{"compound": "ceria (CeO₂)", "system": "Hᵢ defect", "method": "the study of a defect in HSE06 (with r2SCAN's lattice and size correction)", "defect's deepest level by HSE06, from the nearer band edge [eV]": 0.62, "interstitial hydrogen's donor level below the conduction-band bottom, by HSE06 [eV]": 0.62, "formation energy of interstitial H⁺ at the valence-band top, from H2 gas, by HSE06 [eV]": -1.50}
{"compound": "C6N16", "space_group": "P63/m", "system": "O on N's site", "method": "the study of a defect in HSE06 (on r2SCAN+rVV10's structures)", "defect's deepest level by HSE06, from the nearer band edge [eV]": 1.29, "dopant donor level below the conduction-band bottom, by HSE06 [eV]": 1.29}
{"compound": "InAlO₃", "space_group": "P6₃/mmc, no. 194", "system": "Cuᵢ defect", "method": "the study of a defect in HSE06 (in r2SCAN's lattice)", "defect's deepest level by HSE06, from the nearer band edge [eV]": 1.33}
{"compound": "HfZr2Se6", "space_group": "P-3m1", "system": "interstitial Zr", "method": "the study of a defect in HSE06 (with r2SCAN+rVV10's lattice and size correction)", "defect's deepest level by HSE06, from the nearer band edge [eV]": 0.40}
{"compound": "indium monosulfide (InS)", "space_group": "I4/mmm, no. 139", "system": "Feᵢ defect", "method": "the study of a defect in HSE06 (with r2SCAN's lattice and size correction)", "defect's deepest level by HSE06, from the nearer band edge [eV]": 0.13}
{"compound": "wurtzite gallium nitride", "space_group": "P6₃mc, no. 186", "system": "Si(Ga) defect", "method": "a hydrogen-like model (on r2SCAN's band mass)", "remark": "a hydrogen-like estimate", "defect's deepest level by HSE06, from the nearer band edge [eV]": 0.03, "Si's donor level below the conduction-band bottom, by HSE06 [eV]": 0.03}
{"compound": "karrooite (MgTi2O5)", "space_group": "Cmcm", "system": "Al on Mg's site", "method": "the study of a defect in HSE06 (with r2SCAN's lattice and size correction)", "defect's deepest level by HSE06, from the nearer band edge [eV]": 0.45, "Al's donor level below the conduction-band bottom, by HSE06 [eV]": 0.45}
{"compound": "CuInSnSe₄", "space_group": "I4̄, no. 82", "system": "Alᵢ defect", "method": "the study of a defect in HSE06 (with r2SCAN's lattice and size correction)", "defect's deepest level by HSE06, from the nearer band edge [eV]": 0.62}